According to r²SCAN, CaYB12 (space group P4/mmm, no. 123) has a bulk modulus of 168 GPa. According to r²SCAN+U, BaCrF6 (space group C2/m) has a hole mass (along b) of 4.8 m_e, a hole mass (at 23° from a) of 6.4 m_e and a hole mass (at 23° from the normal to the ab plane) of 13 m_e. According to r²SCAN + SOC, Ba2SrSnSe4 (space group P2/m, no. 10) has a valence spin splitting of 0.00 meV, a valence spin splitting coefficient α of 0.00 eV Å, a conduction spin splitting of 0.00 meV and a conduction spin splitting coefficient α of 0.00 eV Å. At the r²SCAN+U shifted to the HSE06 gap level, CaMn2(P2O7)2 (space group P1, no. 1) shows a refractive index at long wavelengths of 1.63, an electronic permittivity of 2.67, a refractive index at 589 nm of 1.66, a birefringence at long wavelengths of 0.122, a birefringence at 589 nm of 0.146 and a Abbe number of 27. At the r²SCAN+rVV10 level, Ca3MgTe4 (space group Cmmm, no. 65) shows a calculated least direct gap with spin-orbit coupling of 1.73 eV. At the r²SCAN+rVV10 level, C3H5N2O4PZn (space group P21/c, no. 14) shows a mean Bader basin volume (Zn) of 11.0 Å³, a mean Bader basin volume (C) of 10.6 Å³, a mean Bader basin volume (P) of 2.8 Å³, a mean Bader basin volume (O) of 17.1 Å³, a mean Bader basin volume (N) of 14.6 Å³ and a mean Bader basin volume (H) of 4.3 Å³. At the r²SCAN+rVV10 level, RbMnSb (space group P4/nmm, no. 129) shows a sizes of spin moments (with spin-orbit coupling, Mn) of 4.27 μB. According to r²SCAN, EuNb8O14 (space group Pbam, no. 55) has a mean Bader charge (Eu) of 1.76 e, a mean Bader charge (Nb) of 2.00 e and a mean Bader charge (O) of -1.27 e. According to r²SCAN+rVV10, GeP (space group R3m, no. 160) has a permittivity at 633 nm (ε1) of 15 and a permittivity at 633 nm (ε2) of 0.48. According to r²SCAN, Hf3BSe3 (space group P21/m) has a mean Bader charge (Hf) of 1.87 e, a mean Bader charge (B) of -2.22 e and a mean Bader charge (Se) of -1.13 e. At the r²SCAN level, CsCO (space group I4/mmm) shows a field gradient Vzz (O) of 16.0 ×10²¹ V/m², a field gradient's asymmetry (O) of 0.00, a quadrupole coupling size (O) of 9.88 MHz and a highest NQR line (O) of 2.96 MHz. At the r²SCAN+rVV10 level, Cs2CeSm2S6 (space group C2/m, no. 12) shows a volume of 32.2 Å³/atom. According to r²SCAN, Sc5Ru4Ir (space group P4/mmm) has a nearest neighbours (Sc–Ru) of 2.75 Å and a nearest neighbours (Sc–Ir) of 2.79 Å. According to r²SCAN, Ir4Au2B3 (space group Amm2, no. 38) has an elastic constant (C44) of 37.4 GPa, an elastic constant (C55) of 18.4 GPa and an elastic constant (C66) of 66.5 GPa. According to r²SCAN + SOC, CaAl2TiO6 (space group C2/c, no. 15) has a valence spin splitting of 0.00 meV, a valence spin splitting coefficient α of 0.00 eV Å, a conduction spin splitting of 0.00 meV and a conduction spin splitting coefficient α of 0.00 eV Å. At the r²SCAN+rVV10 level, Y5CoTe4 (space group I4/m, no. 87) shows a largest spin moment within a sphere of 0.98 μB. According to HSE, CeZrGe2O8 (space group I-4m2, no. 119) has a calculated band gap of 3.79 eV. According to r²SCAN, ZrPd3Au3 (space group P63/m) has a field gradient Vzz (Zr) of 0.72 ×10²¹ V/m², a field gradient's asymmetry (Zr) of 0.00, a quadrupole coupling size (Zr) of 3.08 MHz, a highest NQR line (Zr) of 0.923 MHz, a field gradient Vzz (Pd) of 5.61 ×10²¹ V/m² and a field gradient's asymmetry (Pd) of 0.32. At the r²SCAN level, AgCd2GaO4 (space group I-42m, no. 121) shows a mean Bader basin volume (Ag) of 20.3 Å³, a mean Bader basin volume (Cd) of 16.7 Å³, a mean Bader basin volume (Ga) of 8.8 Å³ and a mean Bader basin volume (O) of 14.0 Å³. According to r²SCAN, La2Pt4Ga3As (space group P-4m2, no. 115) has a permittivity at 633 nm (ε1) of -3.6 and a permittivity at 633 nm (ε2) of 13. At the r²SCAN level, Ca3NiIn3Ge2 (space group P-62m, no. 189) shows an interband ε2 (0.5 eV) of 16, an interband ε2 (0.75 eV) of 20, an interband ε2 (1 eV) of 25, an interband ε2 (1.25 eV) of 29, an interband ε2 (1.5 eV) of 27 and an interband ε2 (2 eV) of 27. According to r²SCAN+U, YFe3(BO3)4 (space group P3121, no. 152) has a net magnetic moment of 0.00 μB/atom. According to r²SCAN, La2Pd4Ge3Sb (space group P-4m2) has an interband ε2 (3 eV) of 8.0 and an interband ε2 (5 eV) of 7.9. At the r²SCAN level, K2B2S7 (space group C2/c, no. 15) shows a hole mass (at 11° from c) of 2.1 m_e, a hole mass (along b) of 2.7 m_e and a hole mass (at 11° from the normal to the bc plane) of 5.7 m_e.